Computed values

Co3O3(PO4) (R3m, #160) / r2SCAN+U shifted to the HSE06 gap / n(0): 2.14 / electronic part of the relative permittivity (εel): 4.59 / optical constant n at 589 nm: 2.28 / long-wavelength refractive-index anisotropy: 0.152 / birefringence (λ = 589 nm): 0.196 / νd: 9.2